- NbNiCa2O6 [P2_1/m, monoclinic]: r²SCAN nearest-neighbour bond length d(Ni–O) 1.95 Å, nearest-neighbour bond length d(Nb–O) 1.96 Å, nearest-neighbour bond length d(Ca–O) 2.30 Å
- 1T-zirconium(IV) sulfide: r2SCAN+rVV10 nearest-neighbour bond length d(Zr–S) 2.57 Å
- ordered In0.5Al0.5P [P-4m2, tetragonal]: r²SCAN nearest-neighbour bond length d(Al–P) 2.39 Å, nearest-neighbour bond length d(In–P) 2.54 Å
- BFO (BiFeO3) [R3m, rhombohedral]: r2SCAN+U nearest-neighbour bond length d(Fe–O) 1.94 Å, nearest-neighbour bond length d(Bi–O) 2.18 Å
- NiFeSe2 [P-4m2]: r2SCAN+rVV10 nearest-neighbour bond length d(Fe–Se) 2.38 Å, nearest-neighbour bond length d(Ni–Se) 2.38 Å
- Ag3B5O9 [P212121]: r²SCAN nearest-neighbour bond length d(B–O) 1.37 Å, nearest-neighbour bond length d(Ag–O) 2.17 Å
- Nb5Se2 [I4/mmm, tetragonal]: r2SCAN+rVV10 nearest-neighbour bond length d(Nb–Se) 2.65 Å, shortest Nb–Nb distance 2.87 Å
- Nb2FeS4 [P-3m1, trigonal]: r2SCAN+rVV10 nearest-neighbour bond length d(Fe–S) 2.45 Å, nearest-neighbour bond length d(Nb–S) 2.46 Å
- MnP-type nickel monosilicide: r²SCAN nearest-neighbour bond length d(Ni–Si) 2.26 Å
- Ti3TaO8 [P2]: r²SCAN nearest-neighbour bond length d(Ti–O) 1.86 Å, nearest-neighbour bond length d(Ta–O) 1.92 Å
- GaTi8C4 [I4/m, tetragonal]: r²SCAN nearest-neighbour bond length d(Ti–C) 2.09 Å, nearest-neighbour bond length d(Ti–Ga) 2.95 Å
- ordered Cd0.5Zn0.5Se [Cm, monoclinic]: r2SCAN+rVV10 nearest-neighbour bond length d(Zn–Se) 2.44 Å, nearest-neighbour bond length d(Cd–Se) 2.62 Å